α-cristobalite SiO2(101) surface with 4.9 single silanol groups per nm², C atom (in C13H17Hf; bonded to H, 2 C and Hf; one of 8 alike) of the adsorbed product of the step O-H* + Hf(MeCp)2Me(OMe) → O-Hf(MeCp)2Me* + MeOH, coverage 0.61 per nm² | PBEsol ΔSCF on r²SCAN+rVV10 geometries (remark: not checked against measurements; the product may have lower forms) | core-level C 1s binding-energy shift (relative to C bonded to H, 2 C and Hf in gaseous Hf(MeCp)2Me(OMe), 1.42, 1.42 and 2.50 Å from its heavy neighbours): 0.22 eV